Calculated properties

ZrRe2 [P63/mmc]
functional: r²SCAN
mean absorption of a small sphere in water from 700 to 1350 nm: 3.0 μm² per μm³
mean absorption of a small sphere in water from 400 to 700 nm: 10.6 μm² per μm³